Calculated properties

crystal & space group & case & method & strong-absorption onset (α = 10 μm⁻¹) [eV] & R at 589 nm [%] & 589 nm refractive index & k at 589 nm & 193 nm refractive index & k at 193 nm \\
\hline
ZnCd$_3$SeTe$_3$ & P3m1, no. 156 & - & TASK & 3.203 & 19.83 & 2.603 & 0.083 & 2.499 & 1.339 \\
Cd$_3$MgSeTe$_3$ & P3m1, no. 156 & -3.6% biaxial strain in the (0001) plane, other dimensions held & PBEsol & 2.601 & 27.00 & 3.135 & 0.284 & 1.508 & 2.297 \\
HgCa$_2$O$_2$I$_2$ & C2/m, no. 12 & - & PBEsol & 3.348 & 18.86 & 2.536 & 0.000 & 1.763 & 2.184 \\
LiNbO3-type ZnGeO3 & R3c & - & r²SCAN & 4.182 & 12.43 & 2.089 & 0.000 & 2.272 & 0.513 \\